Crystal & System & Method & Remark & Thermodynamic threshold energy at 0 K [eV] \\
\hline
Os⁻ production from gas-phase OsS by electron attachment with S atom loss & - & CCSD(T)//ωB97X-D3(BJ) & not checked against measurements; includes a large, rough spin-orbit shift & 2.98 \\
gas-phase ion-pair formation e⁻ + GeMe2F2 → GeMeF2⁻ + CH3⁺ + e⁻ & - & ωB97M-V//ωB97X-D3(BJ) & not checked against measurements & 10.70 \\
the gas-phase dissociative electron attachment e⁻ + AlBr3(NHMe2) → AlBr3⁻ + HNMe2 & - & B2GP-PLYP-D3(BJ)//ωB97X-D3(BJ) & not checked against measurements & 0.36 \\
Br-atom loss on electron ionization of gaseous CFBr (products: CF⁺ + Br + 2 e⁻) & - & CCSD(T)//ωB97X-D3(BJ) & - & 11.72 \\
the gas-phase dissociative electron attachment e⁻ + Mg(iPr-amd)2 → Mg(iPr-amd)⁻ + iPr-amd & iPr-amd: N,N'-diisopropylacetamidinato & B2GP-PLYP-D3(BJ)//ωB97X-D3(BJ) & not checked against measurements & 4.33 \\
electron-induced ion-pair dissociation of gaseous WCl$_{5}$(OH$_{2}$) into H$_{2}$O⁺ and WCl$_{5}$⁻ & - & B2GP-PLYP-D3(BJ)//ωB97X-D3(BJ) & not checked against measurements & 9.82 \\
gas-phase DEA reaction TiFCl + e⁻ → TiF⁻ + Cl & - & ωB97M-V//ωB97X-D3(BJ) & not checked against measurements & 4.00 \\
the gas-phase dissociative electron attachment e⁻ + RhCl2(NH2) → RhCl2 + NH2⁻ & - & B2GP-PLYP-D3(BJ)//ωB97X-D3(BJ) & not checked against measurements; a ground state's spin is unsure & 1.83 \\
gas-phase dissociative ionization e⁻ + Ni(EtCp)(OH) → Ni(OH)⁺ + EtCp + 2 e⁻ & - & r2SCAN-D4//ωB97X-D3(BJ) & not checked against measurements & 11.94 \\
gas-phase dissociative ionization e⁻ + ScCl2(SMe) → ScCl(SMe) + Cl⁺ + 2 e⁻ & - & B2GP-PLYP-D3(BJ)//ωB97X-D3(BJ) & not checked against measurements; an electronic state is unsure & 18.39 \\
gas-phase EI fragmentation pathway TaO(NH$_{2}$)$_{2}$ + e⁻ → [TaO(NH$_{2}$)]⁺ + NH$_{2}$ + 2e⁻ & - & r2SCAN-D4//ωB97X-D3(BJ) & not checked against measurements & 11.70 \\
H-atom loss on electron ionization of gaseous CHFBr$_{2}$ (products: CFBr$_{2}$⁺ + H + 2 e⁻) & - & PBE0-D3(BJ)//ωB97X-D3(BJ) & - & 11.95 \\
gas-phase reaction e + HfI$_{2}$ → HfI + I⁺ + 2e & - & ωB97M-V//ωB97X-D3(BJ) & not checked against measurements; includes a large, rough spin-orbit shift; spin-contaminated & 14.05 \\
gas-phase dissociative electron attachment e⁻ + CH2(SiMe3)2 → CH2SiMe3 + SiMe3⁻ & parent molecule: bis(trimethylsilyl)methane & B2GP-PLYP-D3(BJ)//ωB97X-D3(BJ) & not checked against measurements & 3.11 \\
gas-phase electron-impact reaction e + Ga(O$_{2}$CH) → Ga + O$_{2}$CH⁺ + 2e with rearrangement of the cation & - & PBE0-D3(BJ)//ωB97X-D3(BJ) & not checked against measurements & 12.27 \\
dissociative attachment process e + AlH$_{2}$Br → Br⁻ + AlH$_{2}$ in the gas phase & - & CCSD(T)//ωB97X-D3(BJ) & not checked against measurements & 1.16 \\
F-atom loss on electron ionization of gaseous ZnFI (products: ZnI⁺ + F + 2 e⁻) & - & CCSD(T)//ωB97X-D3(BJ) & not checked against measurements & 13.45 \\
the gas-phase dissociative ionization e⁻ + CBr2 → CBr + Br⁺ + 2 e⁻ & - & CCSD(T)//ωB97X-D3(BJ) & - & 14.32 \\
the gas-phase ion-pair formation e⁻ + AuMe(CNMe) → AuMe⁺ + CNMe⁻ (as loosely held pieces) + e⁻ & CNMe: methyl isocyanide & B2GP-PLYP-D3(BJ)//ωB97X-D3(BJ) & not checked against measurements & 11.53 \\
the gas-phase dissociative electron attachment e⁻ + GeMe3(vinyl) → GeMe3⁻ + C2H3 & - & B2GP-PLYP-D3(BJ)//ωB97X-D3(BJ) & not checked against measurements & 2.64 \\
gas-phase reaction e + SiCl$_{2}$I → SiClI + Cl⁺ + 2e & - & B2GP-PLYP-D3(BJ)//ωB97X-D3(BJ) & not checked against measurements & 15.79 \\
dissociative electron attachment to gas-phase IrI(CO)$_{2}$ producing IrI(CO)⁻ and CO & - & B2GP-PLYP-D3(BJ)//ωB97X-D3(BJ) & not checked against measurements & -0.71 \\
the gas-phase dissociative ionization e⁻ + Mn(CO)5 → Mn(CO)4⁺ + CO + 2 e⁻ & - & PBE0-D3(BJ)//ωB97X-D3(BJ) & not checked against measurements; a ground state's spin is unsure & 8.91 \\
dissociative electron attachment to gas-phase GeF$_{4}$(PH$_{3}$) producing GeF$_{4}$⁻ and PH$_{3}$ & - & B2GP-PLYP-D3(BJ)//ωB97X-D3(BJ) & not checked against measurements & -1.27 \\
ion-pair production in the gas phase (e + HfF$_{4}$(NH$_{3}$) → HfF$_{3}$(NH$_{3}$)⁺ + F⁻ + e) & - & PBE0-D3(BJ)//ωB97X-D3(BJ) & not checked against measurements & 9.48 \\
gas-phase EI fragmentation pathway B(SiH$_{3}$)Cl$_{2}$ + e⁻ → [BCl$_{2}$]⁺ + SiH$_{3}$ + 2e⁻ & - & B2GP-PLYP-D3(BJ)//ωB97X-D3(BJ) & not checked against measurements & 10.92 \\
gas-phase dissociative ionization e⁻ + TiCp2Me2 → TiCp2Me + CH3⁺ + 2 e⁻ & - & r2SCAN-D4//ωB97X-D3(BJ) & not checked against measurements & 11.83 \\
the gas-phase dissociative electron attachment e⁻ + AlCl(AsH3) → Al(AsH3)⁻ + Cl & - & ωB97M-V//ωB97X-D3(BJ) & not checked against measurements & 4.83 \\
the gas-phase dissociative ionization e⁻ + SbOF → SbF + O⁺ + 2 e⁻ & - & CCSD(T)//ωB97X-D3(BJ) & not checked against measurements & 18.28 \\
gas-phase dissociative electron attachment e⁻ + Ti(C5Me5)(OMe)2 → Ti(OMe)2 + C5Me5⁻ & - & B2GP-PLYP-D3(BJ)//ωB97X-D3(BJ) & not checked against measurements & 2.72 \\
gas-phase dissociative electron attachment e⁻ + SiMe2(NCO) → SiMe(NCO)⁻ + CH3 & - & B2GP-PLYP-D3(BJ)//ωB97X-D3(BJ) & not checked against measurements & 1.56 \\
O-atom loss on electron ionization of gaseous FSO$_{3}$H (products: HOSFO⁺ + O + 2 e⁻) & parent molecule: fluorosulfonic acid & ωB97M-V//ωB97X-D3(BJ) & not checked against measurements & 15.50 \\